DFT results

r2SCAN+rVV10 run on Br1 I1 In1 [C2] finished: electron density-of-states effective mass = 5.8 mₑ, CB effective density of states at room temperature = 3.5e+20 per cm³, gap to the next-higher conduction band = 0.92 eV, hole eff. mass = 0.97 mₑ, mh* (DOS) = 1.0 mₑ, Nv at room temperature = 2.6e+19 per cm³
r2SCAN+U run on magnesium nickel oxide (Mg₂NiO₃) [Immm] finished: electron density-of-states effective mass = 7.7 mₑ, CB effective density of states at room temperature = 5.4e+20 per cm³, energy offset of the next same-spin conduction band = 0.03 eV, hole eff. mass = 1.9 mₑ, mh* (DOS) = 3.8 mₑ, Nv at room temperature = 1.9e+20 per cm³